monoclinic ordered Ta₀.₅Nb₀.₅SbO₅ [Pm, no. 6] | vdW-DF-C09 | CBM effective mass: 0.44 mₑ
tetragonal FeSrNSe₂ [P4/mmm, no. 123] | DFT-r2SCAN | net magnetic moment μ: 0.19 Bohr magnetons per atom
trigonal ordered WSe₁.₅Te₀.₅ [P3m1, no. 156], (0001)-plane biaxial strain: -0.5% | rev-vdW-DF2 | lattice parameter along the a axis: 3.342 Å | unit cell dimension c: 13.38 Å | D_calc: 9.395 g cm⁻³ | average nearest-neighbor distance: 2.578 Å | smallest first-neighbour distance of tellurium: 2.718 Å | longest center-to-vertex distance in the Te coordination polyhedron: 2.718 Å
rhombohedral GePb₂C₂ [R3m, no. 160] | rev-vdW-DF2 | E_f: 1.08 eV per atom
tetragonal ordered Sr₀.₅Ba₀.₅Hf₀.₅Ti₀.₅O₃ [P4/mmm, no. 123] | DFT-PBEsol (remark: without LO-TO splitting) | ω_max(Γ): 799 1/cm
anatase HfO2 [I41/amd], +0.5% biaxial strain in the (001) plane | vdW-DF | E_strain: 0.675 meV/atom | average in-plane stress (σxx + σyy)/2 (tensile > 0): 1.415 GPa
InTe [C2/m] | PBEsol+D3(BJ) | E_f: -0.25 eV per atom; vs lab value: InTe (I4/mcm): formation enthalpy -17.2 kcal/mol (298 K)
hexagonal PtRu₉ [P6̄m2, no. 187], (101̄0)-plane biaxial strain: -1% | DFT-r2SCAN | unit cell dimension c: 21.28 Å | D_calc: 13.58 g cm⁻³ | average nearest-neighbor distance: 2.609 Å | smallest first-neighbour distance of ruthenium: 2.577 Å | longest center-to-vertex distance in the Ru coordination polyhedron: 2.750 Å | (101̄0) out-of-plane strain: 0.709 %